Computed values

With DFT-PBEsol, we obtain for AlCuF$_6$ in #148 a frequency of the lowest Γ-point optical mode (negative values denote imaginary frequencies) of 148.4 1/cm.
With DFT-r2SCAN, we obtain for CaClNSr in #166 a computed direct band gap of 2.426 eV.
With MACE-MPA-0 (machine-learned potential), we obtain for SrCaCdAsSb in Cmc21 (-1% uniaxial strain along [100]) a frequency of the lowest Γ-point optical mode (negative values denote imaginary frequencies) of 43.86 1/cm.
Calculations on BaGaZn in #194 with DFT-r2SCAN yield a density of 5.257 g/cm³, a mean distance to the closest neighbouring atom of 2.894 Å, a unit-cell parameter a of 4.387 Å, a c lattice constant of 10.33 Å and a ⟨d⟩ from the Ba site to its 12 NNs of 3.617 Å.
Calculations on Ti4AsInN2 in P-6m2 with PET-OMat-S (machine-learned potential) yield a C$_{44}$ of 106.4 GPa, a Voigt-Reuss-Hill Poisson ratio ν$_{VRH}$ of 0.262, a polycrystalline longitudinal elastic wave velocity v$_l$ of 6.473 km/s, a polycrystalline transverse sound velocity of 3.674 km/s and a Debye temperature Θ$_D$ from the average sound velocity of 506.7 K.
Calculations on Sr2Zn2In2GaSn3 in C2 with r²SCAN+rVV10 yield a mean atomic volume of 25.5 A^3/atom.
With DFT (LDA), we obtain for Hf$_3$S$_4$Te$_2$ in #156 a mean atomic volume of 22.9 A^3/atom.
With SevenNet-l3i5 (machine-learned potential), we obtain for HfP$_2$ in #129 (remark: without LO-TO splitting) a highest Γ-point phonon frequency of 331 1/cm.